First-principles data

Crystal  Space group  Case  Method  Remark  Result
FeCo3Si4  R3  -  LDA  -  density of states within about 0.4 eV of the Fermi energy 0.691 states/eV per atom; highest spin moment of any atom 0.009 μ_B; electron spin polarization in an energy window around EF -21.00 %
Co7V  No. 187  Pt substituting for Co (site 2 of 3), 1 out of 21  PBEsol  doubtful  density of states within about 0.4 eV of the Fermi energy 1.060 states/eV per atom; electron spin polarization in an energy window around EF -26.89 %; net spin magnetic moment per cell 21.95 μ_B; highest spin moment of any atom 1.556 μ_B
La3Rh18Ga2Si10  C2  far pair  SOGGA  -  density of states within about 0.4 eV of the Fermi energy 0.392 states/eV per atom
Sn4SiGe5  Cm  neutral Si-on-Sn antisite (site 2 of 4), 30-atom cell  r2SCAN  -  density of states within about 0.4 eV of the Fermi energy 0.062 states/eV per atom
ordered In0.6Al0.4P  No. 12  Si substituting for Al, 1 out of 6  LDA  doubtful: the cells may differ in a second way, such as a distortion that only some of them made, so their differences needn't come from the stated change  density of states within about 0.4 eV of the Fermi energy 0.315 states/eV per atom
Cu4Pd3  No. 148  Zn substituting for Pd, 8.33% Zn substitution  PBEsol  doubtful: the average over energy may be far from the value at the Fermi level itself, and can even change the other way  density of states within about 0.4 eV of the Fermi energy 0.383 states/eV per atom
Sr2Au3CuGa4  C222  -  N12  -  density of states within about 0.4 eV of the Fermi energy 0.462 states/eV per atom
W3V2C2N3  No. 156  O substituting for N (next to 6 W), 1 out of 12  PBEsol  -  density of states within about 0.4 eV of the Fermi energy 0.311 states/eV per atom